Relaxed structures from a DFT study of the reaction O-H* + VOCl3 → O-VOCl2* + HCl (first ligand exchange) on hydroxylated monoclinic HfO2(-111), with 2.3 terminal OH and 2.3 bridging OH per nm²

They can include metastable forms and reference structures, such as a clean host or a free molecule. Learned potentials proposed many of the starting structures, and made any amorphous part.

A slab (Cl3H12Hf36O79V), relaxed in r2SCAN+rVV10 with the first 45 atoms held:
131
Lattice="11.8704 0 0 -4.9449 11.0328 0 0 0 27.5" pbc="T T F"
H 5.751 0.775 6.004
H 0.148 4.439 6
H 6.411 8.122 6.001
O 6.536 0.742 6.556
O 0.933 4.409 6.553
O 7.196 8.091 6.554
H 7.313 2.317 6.789
H 1.708 5.995 6.787
H -3.897 9.674 6.787
O 7.827 3.063 7.194
O 2.221 6.74 7.193
O -3.384 10.418 7.194
O 10.59 0.437 7.717
O 4.985 4.115 7.717
O -0.62 7.793 7.717
O 4.18 0.523 7.891
O -1.425 4.201 7.891
O 4.84 7.878 7.891
O 1.743 1.992 8.309
Hf 9.5 2.307 8.263
O 8.008 5.67 8.308
Hf 3.895 5.984 8.263
O 2.403 9.348 8.307
Hf -1.71 9.662 8.263
Hf 6.26 0.164 8.485
O 8.253 0.694 8.528
Hf 3.756 2.563 8.468
Hf 0.655 3.841 8.484
O 2.648 4.372 8.528
Hf -1.849 6.241 8.467
Hf 6.92 7.519 8.484
O -2.957 8.05 8.527
Hf 4.416 9.918 8.467
Hf 0.508 0.409 8.787
Hf 6.774 4.087 8.787
Hf 1.168 7.764 8.787
O 5.817 2.115 9.188
O 0.213 5.793 9.187
O 6.478 9.47 9.187
O -0.555 2.245 9.378
O 5.71 5.923 9.378
O 0.105 9.6 9.378
O 8.502 3.201 9.728
O 2.897 6.879 9.728
O -2.708 10.556 9.728
O 3.701 2.759 10.437
O -1.907 6.455 10.432
O 4.363 10.117 10.432
O 6.613 0.163 10.799
O 1.004 3.823 10.789
O 7.28 7.505 10.789
O 0.202 0.299 10.937
O 6.47 3.967 10.941
O 0.862 7.663 10.947
Hf 5.484 1.978 11.294
Hf -0.118 5.666 11.302
Hf 6.162 9.326 11.292
Hf -0.274 2.278 11.544
Hf 6.001 5.955 11.549
O 4.22 0.416 11.613
O -1.387 4.089 11.597
O 4.892 7.764 11.61
Hf 0.386 9.646 11.6
O 9.608 1.681 11.668
Hf 8.516 3.507 11.742
O 4.027 5.346 11.669
Hf 2.91 7.158 11.738
O -1.574 9.044 11.713
Hf -2.697 10.856 11.757
Hf 8.368 0.11 11.97
Hf 2.75 3.797 11.98
Hf -2.84 7.47 11.999
O 8.029 5.469 12.343
O 2.451 9.143 12.326
O 1.754 1.799 12.35
O 1.635 5.634 12.484
O -3.962 9.314 12.504
O 7.222 1.951 12.555
O 5.214 10.362 12.834
O 4.559 2.975 12.867
O -1.079 6.652 12.853
O -0.323 2.517 13.578
O 5.974 6.198 13.58
O 0.453 9.982 13.632
O 8.808 3.52 13.893
O 3.222 7.193 13.904
O 2.407 3.69 14.048
O -2.404 10.923 13.953
O -3.215 7.304 14.084
O 3.094 11.014 14.078
Hf 2.172 9.005 14.433
Hf 1.448 1.702 14.502
Hf 7.736 5.363 14.506
Hf 7.6 1.936 14.709
O -0.014 5.048 14.733
O 6.267 8.74 14.717
Hf 4.493 3.247 14.821
Hf 1.978 5.598 14.806
Hf -1.128 6.88 14.841
Hf -3.605 9.279 14.797
Hf 5.174 10.56 14.793
O 0.902 7.435 14.886
O 0.235 0.097 15
O 5.642 1.381 14.989
O 6.528 3.758 15.002
Hf 5.016 7.15 15.049
Hf -1.266 3.481 15.053
O -1.53 8.894 15.191
Hf -0.677 10.865 15.162
O 4.06 5.243 15.405
O 9.575 1.574 15.454
O 3.241 1.76 15.49
O 3.954 9.032 15.525
O -2.361 5.301 15.574
O 0.391 2.706 16.099
O 6.692 6.389 16.099
O 1.159 9.823 16.163
H 0.916 3.449 16.511
H 7.224 7.123 16.508
O 1.683 4.956 16.703
O -3.847 8.676 16.703
O 7.405 1.535 16.942
H 6.634 1.055 17.277
H 2.42 5.005 17.318
H -3.097 8.746 17.304
H 8.193 1.218 17.397
O 2.26 7.828 17.428
V 1.041 8.818 17.566
Cl -1.171 10.777 17.615
Cl -0.638 7.346 17.737
Cl 1.592 9.938 19.343

A slab (Cl3H12Hf36O79V), relaxed in r2SCAN+rVV10 with the first 45 atoms held:
131
Lattice="11.8704 0 0 -4.9449 11.0328 0 0 0 27.5" pbc="T T F"
H 5.751 0.775 6.004
H 0.148 4.439 6
H 6.411 8.122 6.001
O 6.536 0.742 6.556
O 0.933 4.409 6.553
O 7.196 8.091 6.554
H 7.313 2.317 6.789
H 1.708 5.995 6.787
H -3.897 9.674 6.787
O 7.827 3.063 7.194
O 2.221 6.74 7.193
O -3.384 10.418 7.194
O 10.59 0.437 7.717
O 4.985 4.115 7.717
O -0.62 7.793 7.717
O 4.18 0.523 7.891
O -1.425 4.201 7.891
O 4.84 7.878 7.891
O 1.743 1.992 8.309
Hf 9.5 2.307 8.263
O 8.008 5.67 8.308
Hf 3.895 5.984 8.263
O 2.403 9.348 8.307
Hf -1.71 9.662 8.263
Hf 6.26 0.164 8.485
O 8.253 0.694 8.528
Hf 3.756 2.563 8.468
Hf 0.655 3.841 8.484
O 2.648 4.372 8.528
Hf -1.849 6.241 8.467
Hf 6.92 7.519 8.484
O -2.957 8.05 8.527
Hf 4.416 9.918 8.467
Hf 0.508 0.409 8.787
Hf 6.774 4.087 8.787
Hf 1.168 7.764 8.787
O 5.817 2.115 9.188
O 0.213 5.793 9.187
O 6.478 9.47 9.187
O -0.555 2.245 9.378
O 5.71 5.923 9.378
O 0.105 9.6 9.378
O 8.502 3.201 9.728
O 2.897 6.879 9.728
O -2.708 10.556 9.728
O 3.701 2.764 10.438
O -1.906 6.453 10.431
O 4.363 10.12 10.433
O 6.613 0.164 10.8
O 1.006 3.822 10.79
O 7.28 7.505 10.787
O 0.202 0.299 10.937
O 6.47 3.966 10.943
O 0.863 7.663 10.946
Hf 5.483 1.979 11.294
Hf -0.115 5.665 11.301
Hf 6.161 9.326 11.292
Hf -0.273 2.277 11.544
Hf 6.002 5.956 11.548
O 4.22 0.415 11.611
O -1.384 4.088 11.6
O 4.89 7.764 11.605
Hf 0.386 9.646 11.597
O 9.609 1.68 11.668
Hf 8.516 3.506 11.742
O 4.029 5.346 11.676
Hf 2.91 7.159 11.74
O -1.575 9.044 11.709
Hf -2.697 10.854 11.755
Hf 8.368 0.11 11.972
Hf 2.749 3.798 11.989
Hf -2.842 7.471 11.995
O 8.033 5.468 12.34
O 2.449 9.145 12.328
O 1.756 1.798 12.351
O 1.636 5.634 12.484
O -3.964 9.313 12.503
O 7.223 1.951 12.557
O -1.074 6.66 12.848
O 5.214 10.36 12.837
O 4.552 2.967 12.87
O -0.321 2.509 13.579
O 5.99 6.218 13.573
O 0.451 9.981 13.63
O 8.814 3.522 13.892
O 3.22 7.202 13.905
O -2.405 10.917 13.948
O 2.393 3.681 14.064
O -3.211 7.306 14.08
O 3.095 11.014 14.082
Hf 2.171 9.006 14.437
Hf 1.453 1.694 14.497
Hf 7.738 5.365 14.504
Hf 7.604 1.938 14.711
O -0.02 5.051 14.722
O 6.265 8.741 14.721
Hf 4.496 3.242 14.824
Hf 1.988 5.6 14.818
Hf -1.127 6.883 14.831
Hf -3.606 9.277 14.797
Hf 5.174 10.557 14.797
O 0.909 7.433 14.905
O 0.236 0.096 15.008
O 5.65 1.378 15
Hf -1.264 3.486 15.043
O 6.531 3.758 14.988
Hf 5.017 7.145 15.048
O -1.528 8.893 15.195
Hf -0.675 10.865 15.158
O 4.081 5.228 15.34
O 9.582 1.575 15.455
O 3.243 1.745 15.493
O 3.95 9.028 15.533
O -2.358 5.307 15.575
O 0.406 2.721 16.103
O 6.692 6.385 16.096
O 1.15 9.852 16.155
H 0.95 3.434 16.515
H 7.223 7.117 16.509
O 1.781 5.098 16.745
O -3.848 8.667 16.701
O 7.432 1.588 16.951
H 6.667 1.138 17.336
H 1.153 5.515 17.343
H -3.099 8.736 17.304
H 8.23 1.279 17.396
O 2.227 7.961 17.55
V 1.005 8.946 17.618
Cl -1.193 10.737 17.62
Cl -0.621 7.369 17.771
Cl 1.584 10.169 19.329

A slab (Cl3H12Hf36O79V), relaxed in r2SCAN+rVV10 with the first 45 atoms held:
131
Lattice="11.8704 0 0 -4.9449 11.0328 0 0 0 27.5" pbc="T T F"
H 5.751 0.775 6.004
H 0.148 4.439 6
H 6.411 8.122 6.001
O 6.536 0.742 6.556
O 0.933 4.409 6.553
O 7.196 8.091 6.554
H 7.313 2.317 6.789
H 1.708 5.995 6.787
H -3.897 9.674 6.787
O 7.827 3.063 7.194
O 2.221 6.74 7.193
O -3.384 10.418 7.194
O 10.59 0.437 7.717
O 4.985 4.115 7.717
O -0.62 7.793 7.717
O 4.18 0.523 7.891
O -1.425 4.201 7.891
O 4.84 7.878 7.891
O 1.743 1.992 8.309
Hf 9.5 2.307 8.263
O 8.008 5.67 8.308
Hf 3.895 5.984 8.263
O 2.403 9.348 8.307
Hf -1.71 9.662 8.263
Hf 6.26 0.164 8.485
O 8.253 0.694 8.528
Hf 3.756 2.563 8.468
Hf 0.655 3.841 8.484
O 2.648 4.372 8.528
Hf -1.849 6.241 8.467
Hf 6.92 7.519 8.484
O -2.957 8.05 8.527
Hf 4.416 9.918 8.467
Hf 0.508 0.409 8.787
Hf 6.774 4.087 8.787
Hf 1.168 7.764 8.787
O 5.817 2.115 9.188
O 0.213 5.793 9.187
O 6.478 9.47 9.187
O -0.555 2.245 9.378
O 5.71 5.923 9.378
O 0.105 9.6 9.378
O 8.502 3.201 9.728
O 2.897 6.879 9.728
O -2.708 10.556 9.728
O 3.699 2.778 10.434
O -1.905 6.435 10.431
O 4.362 10.116 10.436
O 6.609 0.149 10.788
O 1.015 3.827 10.792
O 7.273 7.518 10.797
O 0.204 0.29 10.94
O 6.467 3.984 10.947
O 0.861 7.653 10.935
Hf 5.485 1.991 11.309
Hf -0.103 5.646 11.29
Hf 6.144 9.335 11.294
Hf 0.386 9.634 11.542
O 4.218 0.412 11.596
Hf -0.264 2.278 11.552
O -1.373 4.086 11.613
Hf 5.993 5.965 11.59
O 4.88 7.772 11.61
O 9.633 1.67 11.67
Hf 8.516 3.485 11.745
O 4.031 5.368 11.714
O -1.603 9.036 11.669
Hf -2.694 10.864 11.742
Hf 2.907 7.181 11.751
Hf 8.357 0.119 11.978
Hf 2.769 3.788 12.005
Hf -2.844 7.462 11.969
O 1.76 1.791 12.344
O 8.05 5.465 12.337
O 2.411 9.158 12.342
O 7.245 1.952 12.489
O 1.643 5.636 12.505
O -3.987 9.308 12.551
O -1.05 6.687 12.827
O 4.522 2.971 12.862
O 5.22 10.334 12.869
O -0.295 2.509 13.587
O 6.061 6.317 13.62
O 0.338 9.875 13.575
O 8.839 3.524 13.909
O 3.192 7.262 13.935
O -2.406 10.882 13.894
O 8.014 0 14.049
O 2.381 3.618 14.088
O -3.173 7.34 14.072
Hf 1.471 1.686 14.514
Hf 7.759 5.332 14.46
Hf 2.105 9.063 14.501
O 5.589 1.372 14.733
O -0.011 5.061 14.711
Hf -3.614 9.293 14.7
Hf 7.584 1.916 14.793
O 6.517 3.748 14.813
Hf 1.985 5.604 14.776
Hf -1.096 6.889 14.784
Hf 5.152 10.592 14.828
Hf 4.48 3.21 14.865
O 6.291 8.729 14.938
O 0.265 0.07 15.036
O 0.894 7.452 14.996
Hf -1.255 3.47 15.052
O 4.053 5.235 15.133
Hf 4.93 7.183 15.107
Hf -0.606 10.84 15.053
O 9.661 1.558 15.403
O -1.629 8.937 15.447
O -2.319 5.377 15.525
O 3.9 9.098 15.518
O 3.246 1.629 15.586
O 0.423 2.711 16.103
O 1.047 10.057 16.095
O 6.683 6.118 16.222
H 0.955 3.447 16.507
H 1.574 10.812 16.497
O 7.266 1.235 16.681
O 1.757 4.993 16.687
O -3.827 8.555 16.845
H 7.49 7.747 16.859
O 5.169 3.922 17.147
H -2.965 8.336 17.221
H 7.985 1.287 17.316
H 2.496 5.051 17.3
V 6.154 5.099 17.607
Cl 4.439 6.956 17.617
Cl 8.108 4.059 17.817
Cl 6.011 5.403 19.771

A slab (Cl3H12Hf36O79V), relaxed in r2SCAN+rVV10 with the first 45 atoms held:
131
Lattice="11.8704 0 0 -4.9449 11.0328 0 0 0 27.5" pbc="T T F"
H 5.751 0.775 6.004
H 0.148 4.439 6
H 6.411 8.122 6.001
O 6.536 0.742 6.556
O 0.933 4.409 6.553
O 7.196 8.091 6.554
H 7.313 2.317 6.789
H 1.708 5.995 6.787
H -3.897 9.674 6.787
O 7.827 3.063 7.194
O 2.221 6.74 7.193
O -3.384 10.418 7.194
O 10.59 0.437 7.717
O 4.985 4.115 7.717
O -0.62 7.793 7.717
O 4.18 0.523 7.891
O -1.425 4.201 7.891
O 4.84 7.878 7.891
O 1.743 1.992 8.309
Hf 9.5 2.307 8.263
O 8.008 5.67 8.308
Hf 3.895 5.984 8.263
O 2.403 9.348 8.307
Hf -1.71 9.662 8.263
Hf 6.26 0.164 8.485
O 8.253 0.694 8.528
Hf 3.756 2.563 8.468
Hf 0.655 3.841 8.484
O 2.648 4.372 8.528
Hf -1.849 6.241 8.467
Hf 6.92 7.519 8.484
O -2.957 8.05 8.527
Hf 4.416 9.918 8.467
Hf 0.508 0.409 8.787
Hf 6.774 4.087 8.787
Hf 1.168 7.764 8.787
O 5.817 2.116 9.188
O 0.213 5.793 9.187
O 6.478 9.47 9.187
O -0.556 2.245 9.378
O 5.71 5.923 9.378
O 0.104 9.6 9.378
O 8.502 3.201 9.728
O 2.897 6.879 9.728
O -2.708 10.556 9.728
O 3.699 2.776 10.435
O -1.905 6.433 10.43
O 4.358 10.114 10.436
O 6.61 0.149 10.79
O 1.014 3.826 10.791
O 7.272 7.515 10.797
O 0.203 0.291 10.939
O 6.469 3.984 10.947
O 0.862 7.652 10.934
Hf 5.487 1.988 11.307
Hf -0.102 5.646 11.291
Hf 6.141 9.335 11.293
Hf 0.387 9.632 11.541
O 4.219 0.412 11.597
Hf -0.266 2.278 11.551
O -1.375 4.087 11.618
Hf 5.993 5.964 11.594
O 4.883 7.769 11.62
O 9.628 1.671 11.668
Hf 8.514 3.482 11.744
O 4.032 5.365 11.709
O -1.603 9.036 11.664
Hf -2.695 10.864 11.74
Hf 2.908 7.178 11.753
Hf 8.354 0.121 11.984
Hf 2.768 3.789 12.003
Hf -2.843 7.464 11.965
O 1.758 1.792 12.345
O 8.051 5.464 12.338
O 2.415 9.153 12.347
O 7.238 1.957 12.5
O 1.646 5.635 12.503
O -3.988 9.309 12.542
O -1.046 6.69 12.823
O 4.532 2.976 12.862
O 5.218 10.338 12.865
O -0.301 2.513 13.584
O 6.055 6.289 13.631
O 0.34 9.871 13.571
O 8.813 3.521 13.919
O 3.204 7.244 13.944
O -2.409 10.874 13.887
O 8.012 0.005 14.052
O 2.387 3.619 14.086
O -3.174 7.341 14.065
Hf 1.463 1.681 14.509
Hf 7.766 5.335 14.456
Hf 2.106 9.057 14.504
O 5.593 1.37 14.74
O 0.001 5.058 14.705
Hf -3.616 9.294 14.694
Hf 7.582 1.916 14.827
Hf 1.997 5.593 14.792
Hf -1.086 6.892 14.778
Hf 5.148 10.595 14.823
Hf 4.473 3.193 14.858
O 6.287 8.732 14.923
O 0.261 0.072 15.023
O 6.506 3.766 14.954
O 0.904 7.444 14.995
Hf -0.607 10.828 15.049
Hf -1.256 3.474 15.052
Hf 4.931 7.186 15.123
O 4.082 5.209 15.173
O 9.662 1.559 15.402
O -1.628 8.934 15.439
O -2.303 5.381 15.505
O 3.9 9.099 15.512
O 3.237 1.611 15.572
O 0.417 2.711 16.098
O 1.036 10.036 16.088
O 6.809 6.247 16.21
H 0.951 3.447 16.505
H 1.577 10.788 16.495
O 7.286 1.133 16.684
O 1.749 4.975 16.692
H 7.494 7.858 16.901
O -3.831 8.671 16.865
H 8.004 1.168 17.321
H 2.494 5.02 17.302
H -2.973 8.468 17.256
V 6.404 5.254 17.616
Cl 4.374 6.923 17.584
Cl 4.869 3.589 17.745
Cl 8.175 3.895 17.664
O 6.72 6.008 18.948

A slab (Cl2H11Hf36O79V), relaxed in r2SCAN+rVV10 with the first 45 atoms held:
129
Lattice="11.8704 0 0 -4.9449 11.0328 0 0 0 27.5" pbc="T T F"
H 5.751 0.775 6.004
H 0.148 4.439 6
H 6.411 8.122 6.001
O 6.536 0.742 6.556
O 0.933 4.409 6.553
O 7.196 8.091 6.554
H 7.313 2.317 6.789
H 1.708 5.995 6.787
H -3.897 9.674 6.787
O 7.827 3.063 7.194
O 2.221 6.74 7.193
O -3.384 10.418 7.194
O 10.59 0.437 7.717
O 4.985 4.115 7.717
O -0.62 7.793 7.717
O 4.18 0.523 7.891
O -1.425 4.201 7.891
O 4.84 7.878 7.891
O 1.743 1.992 8.309
Hf 9.5 2.307 8.263
O 8.008 5.67 8.308
Hf 3.895 5.984 8.263
O 2.403 9.348 8.307
Hf -1.71 9.662 8.263
Hf 6.26 0.164 8.485
O 8.253 0.694 8.528
Hf 3.756 2.563 8.468
Hf 0.655 3.841 8.484
O 2.648 4.372 8.528
Hf -1.849 6.241 8.467
Hf 6.92 7.519 8.484
O -2.957 8.05 8.527
Hf 4.416 9.918 8.467
Hf 0.508 0.409 8.787
Hf 6.774 4.087 8.787
Hf 1.168 7.764 8.787
O 5.817 2.115 9.188
O 0.213 5.793 9.187
O 6.478 9.47 9.187
O -0.555 2.245 9.378
O 5.71 5.923 9.378
O 0.105 9.6 9.378
O 8.502 3.201 9.728
O 2.897 6.879 9.728
O -2.708 10.556 9.728
O 3.697 2.764 10.427
O -1.911 6.448 10.439
O 4.366 10.118 10.437
O 6.608 0.138 10.788
O 1.004 3.826 10.783
O 7.287 7.517 10.809
O 0.211 0.286 10.947
O 6.473 3.983 10.937
O 0.86 7.662 10.943
Hf 5.493 1.978 11.289
Hf -0.124 5.661 11.311
Hf 6.152 9.331 11.295
Hf -0.267 2.275 11.538
Hf 6 5.964 11.541
O 4.222 0.415 11.615
O -1.382 4.081 11.612
O 4.883 7.774 11.603
Hf 0.384 9.634 11.585
O 9.628 1.666 11.665
Hf 8.513 3.481 11.75
O 4.024 5.371 11.673
Hf 2.899 7.18 11.748
O -1.598 9.035 11.692
Hf -2.685 10.857 11.751
Hf 8.357 0.115 11.982
Hf 2.754 3.812 11.963
Hf -2.816 7.444 12.022
O 1.776 1.798 12.343
O 8.038 5.464 12.366
O 2.42 9.158 12.357
O 7.229 1.938 12.484
O 1.63 5.641 12.49
O -3.974 9.303 12.569
O 4.553 3.025 12.822
O -1.064 6.648 12.873
O 5.216 10.336 12.863
O -0.283 2.514 13.567
O 5.998 6.26 13.57
O 0.339 9.879 13.622
O 8.8 3.461 13.888
O 3.199 7.2 13.912
O -2.384 10.901 13.937
O 2.417 3.693 14.043
O 3.093 11.024 14.077
O -3.14 7.332 14.151
Hf 1.475 1.705 14.494
Hf 7.737 5.329 14.493
Hf 2.101 9.037 14.5
O 5.602 1.43 14.734
Hf -3.639 9.317 14.714
Hf 7.595 1.92 14.808
Hf 4.496 3.267 14.776
O -0.01 5.038 14.754
Hf 1.985 5.608 14.802
O 6.282 8.76 14.849
Hf 5.14 10.567 14.824
Hf -1.097 6.783 14.929
O 0.256 0.091 15.01
Hf -1.271 3.416 15.045
O 6.512 3.78 14.971
Hf 4.994 7.148 15.036
O 0.894 7.433 15.001
Hf -0.588 10.944 15.137
O 9.673 1.544 15.426
O 4.064 5.269 15.396
O 3.267 1.773 15.503
O 9.496 5.195 15.53
O -1.58 9.01 15.478
O 3.923 9.013 15.551
O 0.431 2.699 16.086
O 6.661 6.329 16.098
O 1.161 10.084 16.053
H 0.941 3.451 16.495
H 1.648 10.785 16.548
H 7.196 6.992 16.57
O 7.309 1.4 16.742
O 1.718 4.973 16.708
O -3.676 8.582 16.775
O -1.355 7.131 17.083
H 8.064 1.407 17.334
H 2.474 4.949 17.299
V -2.09 8.582 17.337
Cl -1.29 10.796 17.65
Cl -2.318 8.553 19.518

A slab (Cl2H11Hf36O79V), relaxed in r2SCAN+rVV10 with the first 45 atoms held:
129
Lattice="11.8704 0 0 -4.9449 11.0328 0 0 0 27.5" pbc="T T F"
H 5.751 0.775 6.004
H 0.148 4.439 6
H 6.411 8.122 6.001
O 6.536 0.742 6.556
O 0.933 4.409 6.553
O 7.196 8.091 6.554
H 7.313 2.317 6.789
H 1.708 5.995 6.787
H -3.897 9.674 6.787
O 7.827 3.063 7.194
O 2.221 6.74 7.193
O -3.384 10.418 7.194
O 10.59 0.437 7.717
O 4.985 4.115 7.717
O -0.62 7.793 7.717
O 4.18 0.523 7.891
O -1.425 4.201 7.891
O 4.84 7.878 7.891
O 1.743 1.992 8.309
Hf 9.5 2.307 8.263
O 8.008 5.67 8.308
Hf 3.895 5.984 8.263
O 2.403 9.348 8.307
Hf -1.71 9.662 8.263
Hf 6.26 0.164 8.485
O 8.253 0.694 8.528
Hf 3.756 2.563 8.468
Hf 0.655 3.841 8.484
O 2.648 4.372 8.528
Hf -1.849 6.241 8.467
Hf 6.92 7.519 8.484
O -2.957 8.05 8.527
Hf 4.416 9.918 8.467
Hf 0.508 0.409 8.787
Hf 6.774 4.087 8.787
Hf 1.168 7.764 8.787
O 5.817 2.115 9.188
O 0.213 5.793 9.187
O 6.478 9.47 9.187
O -0.555 2.245 9.378
O 5.71 5.923 9.378
O 0.105 9.6 9.378
O 8.502 3.201 9.728
O 2.897 6.879 9.728
O -2.708 10.556 9.728
O 3.697 2.772 10.429
O -1.912 6.445 10.437
O 4.368 10.122 10.437
O 6.608 0.141 10.788
O 1.006 3.823 10.785
O 7.288 7.518 10.807
O 0.212 0.287 10.948
O 6.471 3.983 10.938
O 0.86 7.663 10.942
Hf 5.491 1.981 11.289
Hf -0.119 5.658 11.306
Hf 6.151 9.331 11.296
Hf -0.266 2.275 11.54
Hf 5.999 5.966 11.543
O 4.22 0.415 11.608
O -1.38 4.078 11.612
O 4.881 7.775 11.595
Hf 0.386 9.636 11.582
O 9.63 1.666 11.667
Hf 8.513 3.481 11.748
O 4.026 5.372 11.682
Hf 2.898 7.181 11.749
O -1.597 9.033 11.693
Hf -2.684 10.855 11.75
Hf 8.358 0.116 11.982
Hf 2.752 3.814 11.975
Hf -2.818 7.443 12.015
O 1.78 1.796 12.346
O 8.038 5.462 12.363
O 2.422 9.161 12.352
O 7.229 1.94 12.485
O 1.63 5.641 12.488
O -3.975 9.302 12.572
O 4.545 3.017 12.828
O -1.067 6.639 12.862
O 5.219 10.333 12.867
O -0.278 2.511 13.572
O 6.012 6.287 13.567
O 0.346 9.894 13.616
O 8.809 3.461 13.887
O 3.203 7.213 13.915
O -2.38 10.897 13.934
O 2.402 3.69 14.064
O -3.136 7.333 14.143
O 3.099 11.028 14.077
Hf 1.486 1.697 14.487
Hf 7.736 5.331 14.491
Hf 2.107 9.043 14.495
O 5.61 1.426 14.743
Hf -3.635 9.312 14.716
Hf 7.599 1.921 14.811
Hf 4.498 3.264 14.782
O -0.008 5.039 14.771
Hf 2 5.624 14.817
Hf 5.146 10.568 14.828
Hf -1.097 6.787 14.906
O 6.29 8.761 14.87
O 0.264 0.09 15.017
Hf -1.273 3.422 15.037
O 6.518 3.777 14.959
Hf 4.995 7.146 15.044
O 0.884 7.446 14.955
Hf -0.582 10.942 15.137
O 4.082 5.251 15.335
O 9.683 1.548 15.431
O 3.268 1.762 15.506
O 9.494 5.202 15.529
O -1.572 9.003 15.472
O 3.927 9.018 15.55
O 0.442 2.7 16.101
O 6.661 6.318 16.098
O 1.162 10.076 16.057
H 0.973 3.391 16.541
H 7.197 6.973 16.58
H 1.65 10.776 16.551
O 7.318 1.395 16.743
O 1.824 5.292 16.778
O -3.642 8.536 16.778
O -1.279 7.122 17.076
H 8.074 1.401 17.335
H 1.088 5.625 17.299
V -2.057 8.56 17.333
Cl -1.298 10.78 17.65
Cl -2.275 8.513 19.514

A slab (Cl2H11Hf36O79V), relaxed in r2SCAN+rVV10 with the first 45 atoms held:
129
Lattice="11.8704 0 0 -4.9449 11.0328 0 0 0 27.5" pbc="T T F"
H 5.751 0.775 6.004
H 0.148 4.439 6
H 6.411 8.122 6.001
O 6.536 0.742 6.556
O 0.933 4.409 6.553
O 7.196 8.091 6.554
H 7.313 2.317 6.789
H 1.708 5.995 6.787
H -3.897 9.674 6.787
O 7.827 3.063 7.194
O 2.221 6.74 7.193
O -3.384 10.418 7.194
O 10.59 0.437 7.717
O 4.985 4.115 7.717
O -0.62 7.793 7.717
O 4.18 0.523 7.891
O -1.425 4.201 7.891
O 4.84 7.878 7.891
O 1.743 1.992 8.309
Hf 9.5 2.307 8.263
O 8.008 5.67 8.308
Hf 3.895 5.984 8.263
O 2.403 9.348 8.307
Hf -1.71 9.662 8.263
Hf 6.26 0.164 8.485
O 8.253 0.694 8.528
Hf 3.756 2.563 8.468
Hf 0.655 3.841 8.484
O 2.648 4.372 8.528
Hf -1.849 6.241 8.467
Hf 6.92 7.519 8.484
O -2.957 8.05 8.527
Hf 4.416 9.918 8.467
Hf 0.508 0.409 8.787
Hf 6.774 4.087 8.787
Hf 1.168 7.764 8.787
O 5.817 2.116 9.188
O 0.213 5.793 9.187
O 6.478 9.47 9.187
O -0.556 2.245 9.378
O 5.71 5.923 9.378
O 0.104 9.6 9.378
O 8.502 3.201 9.728
O 2.897 6.879 9.728
O -2.708 10.556 9.728
O 3.698 2.762 10.429
O -1.909 6.45 10.437
O 4.364 10.122 10.435
O 6.608 0.141 10.791
O 1.007 3.824 10.782
O 7.286 7.514 10.803
O 0.21 0.291 10.944
O 6.473 3.982 10.936
O 0.86 7.662 10.944
Hf 5.494 1.978 11.291
Hf -0.118 5.657 11.303
Hf 6.149 9.332 11.291
Hf -0.266 2.276 11.541
Hf 5.999 5.962 11.543
O 4.222 0.414 11.616
O -1.383 4.083 11.599
O 4.884 7.771 11.596
Hf 0.385 9.635 11.593
O 9.631 1.668 11.677
Hf 8.514 3.483 11.749
O 4.027 5.369 11.675
Hf 2.9 7.182 11.749
O -1.596 9.033 11.698
Hf -2.685 10.857 11.749
Hf 8.355 0.115 11.983
Hf 2.758 3.81 11.965
Hf -2.827 7.449 12.008
O 1.78 1.792 12.35
O 8.037 5.464 12.36
O 2.422 9.159 12.356
O 7.231 1.944 12.491
O 1.632 5.639 12.486
O -3.976 9.311 12.545
O 4.558 3.019 12.827
O -1.07 6.64 12.865
O 5.204 10.321 12.86
O -0.273 2.549 13.563
O 6.005 6.265 13.578
O 0.346 9.885 13.627
O 8.806 3.483 13.898
O 3.222 7.201 13.904
O 2.428 3.697 14.042
O -2.37 10.886 13.957
O -3.169 7.336 14.132
O 3.092 11.029 14.078
Hf 1.48 1.709 14.496
Hf 7.744 5.335 14.489
Hf 2.102 9.04 14.498
Hf -3.638 9.324 14.705
O 5.599 1.424 14.76
Hf 7.597 1.924 14.813
Hf 4.499 3.265 14.783
O 0.002 5.037 14.758
Hf 1.994 5.609 14.799
Hf 5.139 10.574 14.818
O 0.236 0.113 14.924
Hf -1.094 6.799 14.886
O 0.912 7.43 14.937
O 6.292 8.764 14.87
Hf -1.261 3.433 15.043
O 6.516 3.782 14.973
Hf 4.994 7.155 15.039
Hf -0.591 10.936 15.169
O 9.676 1.553 15.415
O 4.073 5.274 15.403
O -1.56 8.865 15.441
O 3.266 1.779 15.512
O 9.504 5.244 15.542
O 3.924 9.012 15.552
O 0.43 2.696 16.089
O 6.675 6.333 16.11
O 1.154 10.069 16.075
H 0.944 3.445 16.499
H 1.651 10.771 16.559
O 7.324 1.391 16.745
O 1.727 4.977 16.706
H 7.188 6.915 16.685
O -3.634 9.119 16.832
O -1.386 10.666 17.151
H 8.087 1.393 17.328
H 2.486 4.953 17.293
V -2.034 9.152 17.348
Cl -0.893 7.109 17.534
Cl -2.253 9.055 19.525
